Calculated properties

Q: What does MS2 give for the (11$\bar{2}$0) surface plane of GeSi$_{4}$C (space group P3m1) (film 3.6 angstroms in thickness)?
A: The VBM depth below vacuum is 5.11 eV.

Task: estimate the HSE06@PBE result for the (001) surface of stishovite (SiO2) (space group P42/mnm) (4.0 Å film).
Answer: VBM depth below vacuum 8.41 eV
In the lab, SiO2 (amorphous) shows an ionisation energy of 9.4 eV.

Q: What does HSE06@PBE give for the (11$\bar{2}$0) surface plane of ZrCaO$_{3}$ (space group P3m1) (film 5.3 angstroms in thickness)?
A: The VBM depth below vacuum is 6.27 eV.

Q: What does r²SCAN+D3(BJ) give for a sheet of Bi$_{2}$Te$_{3}$ (space group R$\bar{3}$m) (2 ML)?
A: The VBM depth below vacuum is 5.11 eV.
In experiments on Bi2Te3 (R-3m), the ionisation energy is 5.3 eV (photoemission threshold).

Q: What does GGA-PBEsol give for the (110) surface plane of Ga$_{2}$InP$_{3}$ (space group Cmc2$_{1}$) (film 11.6 angstroms in thickness)?
A: The VBM depth below vacuum is 5.36 eV.

Q: What does r²SCAN+rVV10 give for a sheet of MoCrO5S (space group Pm) (2 layers) (remark: doubtful)?
A: The VBM depth below vacuum is 8.06 eV.

Task: estimate the PBE+D3(BJ) result for a sheet of WSSe (space group P3m1) (2 layers) (remark: doubtful).
Answer: VBM depth below vacuum 5.65 eV

Q: What does r²SCAN give for the (11$\bar{2}$0) surface plane of CuPt-ordered In$_{0.5}$Al$_{0.5}$P (film 6.1 angstroms in thickness)?
A: The VBM depth below vacuum is 5.65 eV.